DFT results

| Compound | Symmetry | Case | Method | Remark | Result | experiment |
|---|---|---|---|---|---|---|
| SrTaH7 | P21/m | - | PBEsol | - | volume 9.4 Å³/atom | - |
| Hg2SSe2TeZn2 | Amm2 | - | PBEsol | - | volume 26.0 Å³/atom | - |
| Ge2Pd3SiTi3 | Imm2 | - | r2SCAN | - | calculated band gap 0.79 eV | - |
| Mg2CuGaSe4 | I-4 | - | HSE06 | - | onset of strong absorption (10 per μm) 3.350 eV; reflectance at 589 nm 18.28 %; refractive index at 589 nm 2.494; extinction coefficient at 589 nm 0.001; refractive index at 193 nm 2.706; extinction coefficient at 193 nm 1.272 | - |
| Fe3Ir5 | P2/m | - | LDA | - | net magnetic moment 0.00 μB/atom | - |
| YAgSn | P63mc | +1.2% biaxial strain in the (0001) plane | SevenNet-0 (machine-learned potential) | - | energy relative to the unstrained cell 2.668 meV/atom; mean in-plane stress, positive in tension 1.442 GPa | - |
| Co2Ir12Ni | I4/m | - | PET-OMat-S (machine-learned potential) | - | shear modulus (Hill average) 177.7 GPa; Young's modulus (Hill average) 444.0 GPa; elastic constant C11 500.4 GPa; elastic constant C12 186.8 GPa; elastic constant C13 204.0 GPa; elastic constant C33 463.9 GPa | - |
| Cl4H2Sn2 | P21/c | P = 1.5 GPa | TM | - | mean electron effective mass 1.28 m_e | - |
| C6H11AuCl2S3 | P212121 | uniaxial [001] strain of -1% | rVV10 | - | calculated band gap 2.95 eV | - |
| AsC2Cl4N3 | Cmcm | - | LDA | - | mean electron effective mass 1.29 m_e | - |
| Al5Re2TaTi | Cm | - | PET-OMat-S (machine-learned potential) | without LO-TO splitting | highest zone-center phonon frequency 357 cm-1 | - |
| B4UW | Cmmm | - | OFR2 | - | calculated band gap 0.00 eV | - |
| Al4As6BIn | Cm | - | r2SCAN | - | onset of strong absorption (10 per μm) 2.552 eV; reflectance at 589 nm 31.49 %; refractive index at 589 nm 3.549; extinction coefficient at 589 nm 0.164; refractive index at 193 nm 1.373; extinction coefficient at 193 nm 2.761 | - |
| Hg2SeSn2Te3 | R-3m | - | MS-B86bl | doubtful: it includes the strain energy of another functional's geometry | formation energy -0.15 eV/atom | - |
| AuMo2Se4 | Fd-3m | - | HSE03 | not the ground state | net magnetic moment 0.72 μB/atom | - |
| CaCuRuSi2 | I-4m2 | - | HSE06 | - | density of states within about 0.2 eV of the Fermi level 0.442 states/eV per atom | - |
| CdS3Sn2 | I4/mmm | ordered variant in I4/mmm | MACE-MPA-0 (machine-learned potential) | - | volume 24.4 Å³/atom | - |
| Mn3Pb | Pm-3m | - | r2SCAN | not the ground state | formation energy 0.17 eV/atom | - |
| FePd2Pt | P3m1 | - | PBEsol | - | calculated band gap 0.00 eV | - |
| Br6CsMnSc | P312 | - | r2SCAN | - | formation energy -1.89 eV/atom | - |
| Al9In3N2 | P-3m1 | - | r2SCAN+D3(BJ) | - | density of states within about 0.4 eV of the Fermi level 0.320 states/eV per atom | - |
| BaCaHf2O6 | Fm-3m | on the lattice of BaSrHf2O6 | PBEsol | - | mean electron effective mass 0.49 m_e | - |
| karrooite (magnesium dititanate) | Cmcm | +0.8% (010) biaxial strain | HSE06 | - | calculated smallest direct gap 4.491 eV | unstrained MgTi2O5 (pseudobrookite, Cmcm): band gap 3.4 eV |
| nitrogen | P-1 | uniaxial [010] strain of -0.75% | HSE06+BSE | - | binding energy of the lowest direct exciton 5.914 eV; energy of the lowest bright exciton 7.550 eV; refractive index at 589 nm with excitons 1.414 | unstrained N2 (solid): refractive index 1.22 (4 K) |